formula & symmetry & system & method & remark & mean atomic volume [A^3/atom] \\
\hline
IO2F & Cc & +3% biaxial strain in the (010) plane & r²SCAN+D3(BJ) & doubtful: it relaxed to a cell whose proportions differ from the given one's by over 8% & 16.1 \\
intermetallic SrMgNiGa & R3m & - & DFT-r2SCAN & - & 23.2 \\